Simulation summary

| crystal | symmetry | case | method | remark | result |
|---|---|---|---|---|---|
| cobalt nickel silicide (CoNiSi2) | P21, #4 | - | MACE-MPA-0 (machine-learned potential) | - | E_f -0.54 eV/atom |
| titanium niobium aluminum carbide (Ti3Nb2Al2C3) | R-3m, #166 | neutral vacancy on the Nb sublattice, 40-atom host supercell | WC | - | density of states within about 0.4 eV of the Fermi energy 0.418 states/eV per atom |
| Zr-Ti-Zn compound Zr5TiZn6 | Cmmm, #65 | (010) facet, slab thickness = 20.7 Å | BEEF-vdW | - | work function 4.09 eV |
| Hf2PdNi9 | P4/mmm | neutral Ni vacancy (site 3 of 4), 48-atom cell, from the pure elements | DFT (PBEsol) | - | E_f 1.59 eV |
| Sb6S4Se2Te3 | - | neutral vacancy on the Sb sublattice (site 5 of 6) in a sheet, 30-atom host supercell, chemical potentials taken from the elemental phases | DFT-LDA | doubtful: it includes the strain energy of another functional's geometry | E_f 1.68 eV |
| Ti-Rh compound Ti5Rh | P4/mmm, #123 | vanadium-for-Ti substitution (next to 1 Rh and 12 Ti), substitution level 1/20 | DFT (PBEsol) | - | substitution energy 0.16 eV |
| Ru-Ni compound Ru5Ni | R32, #155 | - | DFT (PBEsol) | - | incompressibility 328 GPa |
| In5P4As | C2/m, #12 | neutral vacancy on the In sublattice (site 1 of 3), 30-atom host supercell, chemical potentials taken from the elemental phases | mBEEF | doubtful: it includes the strain energy of another functional's geometry | E_f 2.05 eV |
| Mg-Ru-Sn compound MgRu2Sn2 | P4/mbm, #127 | - | v2-sregTM | - | density of states within about 0.4 eV of the Fermi energy 0.416 states/eV per atom |
| HfTi2NbN4 | P4mm | - | DFT (PBEsol) | - | unit cell dimension a 3.075 angstrom; c-axis lattice parameter 8.644 angstrom |
| Li-Sr-Bi compound Li4SrBi2 | R-3m, #166 | (10-10) facet, slab thickness = 4.1 Å | rev-vdW-DF2 | doubtful: it includes the strain energy of another functional's geometry | surface energy 0.73 J/m^2 |
| tantalum cobalt antimonide (Ta4Co5Sb5) | I-4, #82 | - | DFT-LDA | - | calculated width of the largest electronic gap close to EF 1.097 eV; calculated gap between the highest occupied and lowest unoccupied levels 1.097 eV |